{"formula": "TiTa(PO4)3", "sg": "R3c", "xc": "r2SCAN meta-GGA", "atomization energy per atom with SOC [eV/atom]": 6.07}
{"formula": "triclinic La₇Ta₃W₄O₃₀", "sg": "P-1, #2", "xc": "r2SCAN meta-GGA", "atomization energy per atom with SOC [eV/atom]": 6.99}
{"formula": "triclinic Li₂ZnW₂O₈", "sg": "P-1, #2", "xc": "r2SCAN meta-GGA", "atomization energy per atom with SOC [eV/atom]": 5.56}
{"formula": "monoclinic K₂Ta₃Cl₉", "sg": "C2/m, #12", "xc": "r2SCAN+rVV10", "atomization energy per atom with SOC [eV/atom]": 4.45}
{"formula": "cubic MgNbIrZn", "sg": "F-43m, #216", "xc": "r2SCAN meta-GGA", "atomization energy per atom with SOC [eV/atom]": 4.38}
{"formula": "monoclinic C₈H₈Cl₂Pt", "sg": "P2₁/c, #14", "xc": "r2SCAN+rVV10", "atomization energy per atom with SOC [eV/atom]": 4.71}
{"formula": "orthorhombic HfP₂O₇", "sg": "Pnnm, #58", "xc": "r2SCAN meta-GGA", "atomization energy per atom with SOC [eV/atom]": 6.13}
{"formula": "NaPt(SO4)2", "sg": "C2/m", "xc": "r2SCAN meta-GGA", "atomization energy per atom with SOC [eV/atom]": 4.20}
{"formula": "orthorhombic TaO₂Cl", "sg": "Cmcm, #63", "xc": "r2SCAN+rVV10", "atomization energy per atom with SOC [eV/atom]": 6.40}
{"formula": "trigonal CaTiWO₆", "sg": "P-31c, #163", "xc": "r2SCAN meta-GGA", "atomization energy per atom with SOC [eV/atom]": 6.45}
{"formula": "trigonal IrSF", "sg": "P3m1, #156", "xc": "r2SCAN+rVV10", "atomization energy per atom with SOC [eV/atom]": 4.57}
{"formula": "rhombohedral CaHf(SO₄)₃", "sg": "R3c, #161", "xc": "r2SCAN meta-GGA", "atomization energy per atom with SOC [eV/atom]": 5.17}
{"formula": "Ta3NbV4O20", "sg": "Pm", "xc": "r2SCAN meta-GGA", "atomization energy per atom with SOC [eV/atom]": 6.53}
{"formula": "Rb2HfSi2O7", "sg": "P21/m", "xc": "r2SCAN meta-GGA", "atomization energy per atom with SOC [eV/atom]": 6.12}
{"formula": "triclinic KHfCl₁₄", "sg": "P1, #1", "xc": "r2SCAN+rVV10", "atomization energy per atom with SOC [eV/atom]": 2.57}
{"formula": "orthorhombic HfP₂S₇", "sg": "Fddd, #70", "xc": "r2SCAN+rVV10", "atomization energy per atom with SOC [eV/atom]": 4.20}
{"formula": "rhombohedral PtO₂", "sg": "R-3m, #166", "xc": "r2SCAN+rVV10", "atomization energy per atom with SOC [eV/atom]": 4.38}
{"formula": "orthorhombic K₂TaF₇", "sg": "Pnma, #62", "xc": "r2SCAN meta-GGA", "atomization energy per atom with SOC [eV/atom]": 5.00}
{"formula": "rhombohedral MgZn₂WO₆", "sg": "R3, #146", "xc": "r2SCAN meta-GGA", "atomization energy per atom with SOC [eV/atom]": 5.11}
{"formula": "C10H9Cl4N3Pt", "sg": "P21/m", "xc": "r2SCAN+rVV10", "atomization energy per atom with SOC [eV/atom]": 4.77}
{"formula": "trigonal CaHfWO₆", "sg": "P-31c, #163", "xc": "r2SCAN meta-GGA", "atomization energy per atom with SOC [eV/atom]": 6.71}
{"formula": "monoclinic Na₂CaHfS₄", "sg": "P2/m, #10", "xc": "r2SCAN meta-GGA", "atomization energy per atom with SOC [eV/atom]": 4.62}
{"formula": "monoclinic Y₂ZnPtO₆", "sg": "P2₁/c, #14", "xc": "r2SCAN meta-GGA", "atomization energy per atom with SOC [eV/atom]": 5.68}
{"formula": "MgTaF6", "sg": "C2/m", "xc": "r2SCAN meta-GGA", "atomization energy per atom with SOC [eV/atom]": 5.29}
{"formula": "cubic Ti₂CrPt", "sg": "Fm-3m, #225", "xc": "r2SCAN meta-GGA", "atomization energy per atom with SOC [eV/atom]": 5.00}
{"formula": "triclinic Cu₂WO₄", "sg": "P-1, #2", "xc": "r2SCAN meta-GGA", "atomization energy per atom with SOC [eV/atom]": 5.30}
{"formula": "orthorhombic RbCu₂TaS₄", "sg": "Ama2, #40", "xc": "r2SCAN meta-GGA", "atomization energy per atom with SOC [eV/atom]": 4.50}
{"formula": "ZnPt(NH3)4(C2O4)2·4H2O", "sg": "Immm", "xc": "r2SCAN+rVV10", "atomization energy per atom with SOC [eV/atom]": 4.18}
{"formula": "monoclinic V₂CoIrSi₂", "sg": "Pm, #6", "xc": "r2SCAN meta-GGA", "atomization energy per atom with SOC [eV/atom]": 5.53}
{"formula": "rhombohedral ScTaP₂", "sg": "R3m, #160", "xc": "r2SCAN meta-GGA", "atomization energy per atom with SOC [eV/atom]": 5.84}
{"formula": "Rb3HfF7", "sg": "Cm", "xc": "r2SCAN meta-GGA", "atomization energy per atom with SOC [eV/atom]": 4.86}
{"formula": "monoclinic IrF₃", "sg": "C2/m, #12", "xc": "r2SCAN+rVV10", "atomization energy per atom with SOC [eV/atom]": 3.85}